Within TASK, an O vacancy with added N near the interface of amorphous HfO2 on amorphous SiO2 (1.2 Å into the amorphous HfO2 from interface 1) (remark: one site in one model; a metastable level in HSE06; includes a wider rearrangement of the stack; the same calculation in HSE06 missed its lab check) is found to have a defect level (+2/+1) above E_V of a-HfO2 of 1.92 eV and a defect level (+1/0) above E_V of a-HfO2 of 1.00 eV.
interstitial O atom in the vicinity of the a-HfO2/a-Al2O3 interface (5.8 Å into the amorphous HfO2 from interface 1, bonded to 3 Hf + 1 O at charge +2, bonded to 4 Hf at charge -2) was studied in TASK (remark: one site in one model; a metastable level in HSE06; the glass itself may hold the carrier; includes a wider rearrangement of the stack; the defect moves or rebonds away from this site; not converged with the cell's size; its depth differs with its charge; the same calculation in HSE06 missed its lab check), where its defect level (0/-1) above E_V of a-HfO2 equals 0.58 eV and its defect level (-1/-2) above E_V of a-HfO2 equals 0.27 eV.